Compound	Symmetry	Case	Functional	Result
BaFeSi3	#107	-	optB86b-vdW	density of states within about 0.4 eV of the Fermi level 0.839 states/eV per atom
Na2UF6	#147	neutral vacant fluorine site (Va_{F}) (12-fold site), supercell of 36 atoms	DFT-PBEsol	net spin moment of the cell 9 μB; largest spin moment on one atom 1.902 μB
HfFePtAl	F-43m	Zn substituting for Al, 1 in 8	PET-OMat-S (machine-learned potential)	substitution energy 0.7 eV
MgAg3Ga3(0001) surface	#148	10.4 Å thin film	DFT-HSE06	calculated band gap 0.0 eV